DFT results

Crystal; Space group; Case; Theory; Result
Ga4Te3Se; Pm, monoclinic; +3% shear strain between [100] and [010]; PBEsol+D3(BJ); "E_strain 2.303 meV/atom; tangential stress 0.917 GPa"
BN; P-6m2; +1.5% uniaxial strain along [0001]; GFN1-xTB (tight binding); "E_strain 0.067 meV/atom; longitudinal stress in uniaxial tension (+) or compression (−) 0.145 GPa"
Cd3HgS2Te2; P3m1, trigonal; +2% uniaxial strain along [0001]; r2SCAN+rVV10+SOC; "E_strain 2.176 meV/atom; longitudinal stress in uniaxial tension (+) or compression (−) 1.198 GPa"
HfZrSnSe6; P312, trigonal; -1.5% biaxial strain in the (0001) plane; vdW-DF-C09; "E_strain 4.464 meV/atom; mean in-plane stress σ_∥ (positive = tensile) -2.010 GPa"
roquesite (CuInS2); -; -3% biaxial strain in the (100) plane; r2SCAN; "E_strain 9.368 meV/atom; mean in-plane stress σ_∥ (positive = tensile) -2.402 GPa"
B2NAs; P-4m2, tetragonal; +0.8% uniaxial strain along [001]; PBEsol; "E_strain 0.724 meV/atom; longitudinal stress in uniaxial tension (+) or compression (−) 3.206 GPa"
In3GaAl2N6; P3m1, trigonal; +2.4% biaxial strain in the (0001) plane; optPBE-vdW; "E_strain 13.22 meV/atom; mean in-plane stress σ_∥ (positive = tensile) 6.389 GPa"
Hg2Zn4TeSSe4; C2, monoclinic; +1.2% shear strain between [100] and [010]; PET-MAD-S 1.6 (machine-learned potential); "E_strain 0.353 meV/atom; tangential stress 0.378 GPa"